Computed values

- GaAs (space group F-43m), Mg on Ga's site at the As core of the 90° Shockley partial, Burgers vector 1/6⟨112⟩, line along ⟨110⟩, glide plane (111), core structure: glide set, with the double-period reconstruction, one defect per 16.0 Å of line: DFT (r2SCAN) distance between magnesium and its closest atom in the bulk, charge -1 2.54 Å, Löwdin atomic charge on Mg in the bulk (q = -1) 1.43 e
- an extra Mg atom in hydrogenated amorphous silicon carbide (SiC:H) with 42% H, charge 0, mean over cells' lowest sites: DFT (r2SCAN) (remark: this method missed its lab check; the glass is a bond-switching model) separation of the magnesium atom from its closest neighbor 1.76 Å
- single Mg interstitial in low-density amorphous SiO₂, q = +2, ensemble mean over amorphous models, lowest-energy site in each: DFT (r2SCAN) (remark: this method missed its lab check; the glass is a bond-switching model) separation of the magnesium atom from its closest neighbor 2.03 Å